Q: What does rev-vdW-DF2 on r2SCAN+rVV10 geometries give for one triplet O2 molecule in a-SnO<sub>2</sub> (remark: not checked against measurements; a learned potential made the glass; the search can miss sites where the gas takes an electron or reacts)?
A: The solution energy at the lowest site (from the free gas, negative if bound, median over 5 cells) is 1.38 eV.

Task: estimate the PBEsol result for randomly placed Ag atoms on Ni sites in NiSi (nickel monosilicide) (Pnma) (c = 12.0/100 per lattice site, or 24% relative to Ni sites only).
Answer: shortest distance from Ag to the nearest Ag 2.68 Å, shortest distance from Ag to the nearest Ni 2.62 Å, shortest distance from Ag to the nearest Si 2.37 Å, shortest distance from Ni to the nearest Ni 2.54 Å, shortest distance from Ni to the nearest Si 2.18 Å and shortest distance from Si to the nearest Si 2.45 Å

Task: estimate the HSE06 result for a Ga vacancy decorated with H near the Al<sub>2</sub>O<sub>3</sub> on As-terminated In<sub>0.5</sub>Ga<sub>0.5</sub>As(001) interface (5.4 Å beneath the top (001) surface of In<sub>0.5</sub>Ga<sub>0.5</sub>As, As-terminated, in contact with Al<sub>2</sub>O<sub>3</sub>, interface 1) (remark: one site in one model).
Answer: net spin moment (charge state +2) 0.00 μB, length of the H atom's shortest bond, to As (charge state +2) 1.529 Å and intrinsic atomic orbital (IAO) charge of the H atom (charge state +2) 0.02 e

Q: What does rev-vdW-DF2 give for Ni(tmeda) adsorbed on Al-terminated NiAl(100) (tmeda: tetramethylethylenediamine)?
A: The shortest bond from adsorbate Ni to surface Al is 2.33 Å, the shortest bond from adsorbate Ni to surface Ni is 2.68 Å, the shortest bond from adsorbate N to surface Al is 2.27 Å, the longest C-N bond length within the adsorbate is 1.50 Å, the C-C bond length within the adsorbate is 1.53 Å and the Ni-N bond length within the adsorbate is 2.04 Å.

Task: estimate the r2SCAN result for an In atom (bonded to 5 O; 2.91 Å from the defect) at interstitial H (charge +1; as a hydroxyl; nearest metals Zn at 2.3 Å, Zn at 2.4 Å, Zn at 2.8 Å, Zn at 2.9 Å and In at 2.9 Å) in amorphous 1:3:6 indium-gallium-zinc oxide (remark: such values missed their lab check, which had only other elements; a learned potential made the glass).
Answer: quadrupole coupling C_Q of ¹¹⁵In 117 MHz and field-gradient asymmetry η 0.76

Task: estimate the PBE0-D3(BJ) on r2SCAN+rVV10 geometries result for one HCl molecule in bond-switching model of amorphous SiO<sub>2</sub> at normal density (lowest-energy site in one cell, centered 3.18 Å from the nearest atom of the pristine glass, shortest contact H–O 1.93 Å) (remark: not checked against measurements; the glass is a bond-switching model).
Answer: solution energy (from the free gas, negative if bound) -0.43 eV

Task: estimate the r2SCAN+rVV10 result for a 3-atom iron cluster on the bare (0001) face of β-Si<sub>3</sub>N<sub>4</sub> (lowest-energy 3D or upright configuration) (remark: an atom lies within the surface; the surface is metastable, as it has a lower form).
Answer: shortest Fe-Fe distance within the cluster 2.34 Å, shortest distance to a surface N atom 1.91 Å, net Bader charge on the cluster 1.91 e, net Hirshfeld spin moment on the cluster 10.4 μB and adhesion energy against the free cluster frozen in this shape (positive if bound) 8.91 eV

Task: estimate the transition-state theory with Eckart tunneling on r2SCAN-D4//ωB97X-D3(BJ) result for the gas-phase protolysis SiBr2(OH)2 + H2O → SiBr(OH)3 + HBr (remark: the same calculation in ωB97M-V missed its lab check on rates; part of the path wasn't followed, so the barrier may be higher).
Answer: log10 of the rate constant in cm³ molecule⁻¹ s⁻¹ (100 °C, high-pressure limit) -20.7, log10 of the rate constant in cm³ molecule⁻¹ s⁻¹ (200 °C, high-pressure limit) -19.4, log10 of the rate constant in cm³ molecule⁻¹ s⁻¹ (300 °C, high-pressure limit) -18.5 and log10 of the rate constant in cm³ molecule⁻¹ s⁻¹ (400 °C, high-pressure limit) -17.9